Calculated properties

RbRhS2 in R-3m / r2SCAN / CBM effective mass: 0.40 m0
rhombohedral PdNi2Ge4 in R-3m / PET-OMat-S (machine-learned potential) (remark: without LO-TO splitting) / top zone-centre optical mode: 251 1/cm
monoclinic Hg4Mg2SeTe5 in Cm / PBEsol / volume per atom: 33 Å³ per atom
CsO4I in I41/amd / sX-LDA / calculated bandgap: 5.0 eV